| Compound | Symmetry | Case | measured | Functional | Remark | Result |
|---|---|---|---|---|---|---|
| rocksalt HfC(001) slab | - | 20.9 Å slab | HfC (Fm-3m): work function = 3.4 eV | DFT-LDA | - | work function 4.5 eV |
| titanium chromium nitride Ti₃CrN₄ | C2/m, No. 12 | (010) surface plane, 7.4 Å slab | - | DFT (PBEsol) | - | net moment 0.2 μB per atom |
| alpha-GeTe | R3m | neutral Te interstitial, 32-atom cell, Ge-rich | - | PET-OMat-S (machine-learned potential) | - | defect formation energy 2.6 eV |
| Bi1 S3 Sb3 Te3 | Cm, No. 8 | two-dimensional (2D) nanosheet, 1L | - | r²SCAN+D3(BJ) | - | energy of formation -0.2 eV per atom |
| rocksalt PbSe | Fm3̄m, No. 225 | Ga_Pb center, 1 in every 16 substituted | - | r2SCAN meta-GGA | doubtful | substitution energy 1.3 eV |
| zirconium titanium silicide ZrTi₃Si₈ | Cm, No. 8 | neutral Zr_Ti center (site 1 of 2), calculated in a cell of 24 atoms | - | DFT (PBE) | - | density of states within about 0.4 eV of the Fermi level 0.268 states/eV per atom |
| tantalum iridium telluride TaIrTe₄ | Pmn2₁, No. 31 | two-dimensional (2D) nanosheet, 1L | - | PET-OMAD-S+D3(BJ) (machine-learned potential) | - | energy of formation -0.1 eV per atom |
| hafnium titanium carbide Hf₃TiC₄ | Cmmm, No. 65 | - | - | optB88-vdW | - | density of states within about 0.4 eV of the Fermi level 0.151 states/eV per atom |
| B19 TiPt(100) slab | Pmma, No. 51 | 6.9 Å slab | - | DFT (PBEsol) | - | surface energy 2.1 J/m² |
| fluorite-type LaH₂(110) slab | - | 9.9 Å slab | - | WC | - | work function 1.6 eV |
| Mo2 S5 Se1 Ta1 | Cm, No. 8 | - | - | PBE+D3(BJ) | - | volume 18 Å³ per atom |
| C1 Ge1 Si2 | R3m, No. 160 | neutral Si_Ge center, calculated in a cell of 28 atoms | - | DFT (PBEsol) | - | density of states within about 0.4 eV of the Fermi level 0.213 states/eV per atom |